DFT results

With PBEsol, we obtain for ordered Sn0.375Si0.625 (Amm2) a unit-cell parameter a of 4.081 angstrom, a lattice constant b of 8.304 angstrom and a c of 11.76 angstrom. Calculations on ordered CdSe0.5Te0.5 (P4/nmm) with r2SCAN yield a unit-cell parameter a of 4.176 angstrom, a c of 11.81 angstrom, a density ρ of 6.956 g cm⁻³, a mean nearest-neighbour (NN) spacing of 2.829 angstrom and a shortest interatomic distance of 2.765 angstrom. Calculations on substitutional P on the N site in anti-NiAs-type NbN (1 in 18) with PBEsol yield a unit-cell parameter a of 2.987 angstrom, a c of 5.551 angstrom, an average bond length at the dopant site (6 nearest neighbors) of 2.331 angstrom and a lattice volume change on a per-atom basis of 2.876 %. Calculations on CdAs2 (I4_122) with PBEsol yield a unit-cell parameter a of 7.952 angstrom, a c of 4.664 angstrom, a density ρ of 5.907 g cm⁻³, a mean nearest-neighbour (NN) spacing of 2.528 angstrom and an As–neighbour distance averaged over the 4 closest atoms of 2.568 angstrom. Experiment gives it a = 7.95, c = 4.67 Å (powder, X-ray diffraction) and a density of 5.88 g/cm³ (tetragonal). With PBEsol, we obtain for substitutional C on the N site (site 4 of 4) in HfZr5N6 (Pmmm) (1 in 12) a unit-cell parameter a of 3.220 angstrom, a lattice constant b of 4.555 angstrom, a c of 9.655 angstrom, an average bond length at the dopant site (6 nearest neighbors) of 2.267 angstrom and a lattice volume change on a per-atom basis of 0.688 %. With PBE+D3(BJ), we obtain for SnPtS4 (P-3m1) (under +2% of biaxial strain in the (0001) plane) a unit-cell parameter a of 3.687 angstrom and a c of 10.34 angstrom. With PBE, we obtain for C substituting for B in cubic BAs (F-43m) (1 in 27) a unit-cell parameter a of 4.804 angstrom, an average bond length at the dopant site (4 nearest neighbors) of 2.086 angstrom and a lattice volume change on a per-atom basis of -0.309 %. With PBE, we obtain for substitutional In on the Ga site in MgGa2O4 (I4_1/amd) (1 in 8) a unit-cell parameter a of 6.039 angstrom, a c of 8.521 angstrom, an average bond length at the dopant site (6 nearest neighbors) of 2.167 angstrom and a lattice volume change on a per-atom basis of 2.751 %. With PBEsol, we obtain for ordered Sc0.6Al0.4N (Immm) a unit-cell parameter a of 3.034 angstrom, a lattice constant b of 4.389 angstrom and a c of 15.16 angstrom. Calculations on InGaZnO4 (R3m) with PBE yield a unit-cell parameter a of 3.354 angstrom, a c of 26.09 angstrom, a density ρ of 6.153 g cm⁻³, a mean nearest-neighbour (NN) spacing of 2.008 angstrom and a Ga–neighbour distance averaged over the 5 closest atoms of 1.957 angstrom. In experiments on InGaZnO4 (amorphous), the density is 5.9 g/cm³ (film, X-ray reflectivity). Calculations on substitutional N on the O site (3-fold site) in ZrGeO4 (F222) (under +1.5% of biaxial strain in the (110) plane (on the ordered crystal's own axes), 1 in 20) with LDA yield a unit-cell parameter a of 5.274 angstrom, a lattice constant b of 5.437 angstrom, a c of 10.35 angstrom, an average bond length at the dopant site (3 nearest neighbors) of 1.997 angstrom and a lattice volume change on a per-atom basis of 0.599 %. With PBE, we obtain for substitutional Hf on the Nb site in rhombohedral LiNbO3 (R3c) (1 in 8) a unit-cell parameter a of 5.200 angstrom, a c of 14.06 angstrom, an average bond length at the dopant site (3 nearest neighbors) of 2.039 angstrom and a lattice volume change on a per-atom basis of 0.999 %. Calculations on substitutional Ce on the La site in LaMnSi2 (Cmcm) (under -1% of biaxial strain in the (010) plane, 1 in 8) with PBEsol yield a unit-cell parameter a of 4.066 angstrom, a lattice constant b of 17.57 angstrom, a c of 3.952 angstrom, an average bond length at the dopant site (14 nearest neighbors) of 3.133 angstrom and a lattice volume change on a per-atom basis of -0.573 %. Calculations on Cu substituting for Hf in monoclinic HfO2 (P21/c) (25% Cu) with PBEsol yield a unit-cell parameter a of 5.098 angstrom, a lattice constant b of 5.047 angstrom, a c of 5.246 angstrom, an average bond length at the dopant site (7 nearest neighbors) of 2.130 angstrom and a lattice volume change on a per-atom basis of -2.802 %. With PBEsol, we obtain for substitutional O on the B site in LuNi2B2C (I4/mmm) (1 in 10) a unit-cell parameter a of 3.434 angstrom, a c of 10.57 angstrom, a mean separation between the doped site and its nearest neighbour (NN) of 1.342 angstrom and a lattice volume change on a per-atom basis of 1.075 %. With rev-vdW-DF2, we obtain for ZrPtSSe3 (P3m1) a unit-cell parameter a of 3.705 angstrom and a c of 11.21 angstrom.